{"formula": "Li4NaAg3S4", "sg": "P-43m", "xc": "r2SCAN", "remark": "doubtful: it includes the strain energy of another functional's geometry", "E_mix (ref. LiAgS and LiNaS, both F-43m) [meV atom⁻¹]": 3.205}
{"formula": "Li2NaAgS2", "sg": "P-4m2", "xc": "r2SCAN", "remark": "doubtful: it includes the strain energy of another functional's geometry", "E_mix (ref. LiAgS and LiNaS, both F-43m) [meV atom⁻¹]": 4.652}